DFT results

Ca2RhF8 (space group No. 12) / LDA (remark: doubtful: the smearing may have much effect on the result) / net moment 0.09 μB per atom
La3Cu (space group Pnma), (100) surface, 3.5 Å film / GGA-PBEsol / density of states within about 0.2 eV of the Fermi level 2.203 states/eV per atom
In6AlGa3P2As8 (space group C2) / GGA-PBEsol (remark: doubtful: the gap is so narrow that the bands may be crossed or inverted) / computed band gap 0.09 eV
Mg2Ag2Ga2Se5I (space group No. 8), middle one of the dopant pairs / LDA (remark: doubtful: it includes the strain energy of another functional's geometry) / interaction energy of the pair (negative for attraction) -0.137 eV
CsPtF6, (11-20) film, about 8 Å thick, orientation given in the ordered crystal's axes, with chlorine in place of the outermost fluorine / r²SCAN / density of states within about 0.2 eV of the Fermi level 0.718 states/eV per atom
CaZnSi (space group No. 194), neutral vacant Zn site, 54-atom simulation cell, with respect to the elemental phases / MACE-MPA-0 (machine-learned potential) / defect formation energy 1.51 eV
HfTaS3Se (space group No. 6), sheet, 2L / r²SCAN+D3(BJ) / mean distance to the nearest neighbour 2.503 Å / height between the outermost atoms 9.137 Å / mean spacing of the layers 6.022 Å
Ba3In3Ga2 (space group No. 194), neutral In-on-Ga antisite, 32-site supercell / r²SCAN / density of states within about 0.4 eV of the Fermi level 0.473 states/eV per atom